DFT results

| crystal | symmetry | theory | remark | maximum zone-center phonon frequency (no LO-TO splitting) [cm-1] |
|---|---|---|---|---|
| WAu5 | P-62m | PET-OMat-S (machine-learned potential) | without LO-TO splitting | 150 |
| Ru3CuGa4 | R-3m | SevenNet-l3i5 (machine-learned potential) | without LO-TO splitting | 199 |
| Fe₅Pt₄Pd | Pmmm | MACE-MPA-0 (machine-learned potential) | without LO-TO splitting | 201 |
| Y₄Ni₄Ga | C2/m | SevenNet-0 (machine-learned potential) | without LO-TO splitting | 217 |
| Li₂CaMgI₆ | R3 | r²SCAN | without LO-TO splitting | 250 |
| RuNi3Al4 | P4/mmm | GGA-PBEsol | without LO-TO splitting | 423 |
| Au₆In₅ | C2/m | MACE-MPA-0 (machine-learned potential) | without LO-TO splitting | 157 |
| V₂Ti₂O₇ | C2/m | PET-OMat-S (machine-learned potential) | without LO-TO splitting | 873 |
| LaZn3O4 | Pm-3n | HSE06 | without LO-TO splitting | 489 |
| CeV₂ | P6/mmm | GGA-PBEsol | without LO-TO splitting | 201 |
| Mg₄LaIn₃ | P4/mmm | PET-OMat-S (machine-learned potential) | without LO-TO splitting | 227 |
| C₂₈H₃₀O₂S₂ | P1̄ | r²SCAN+D3(BJ) | without LO-TO splitting | 3193 |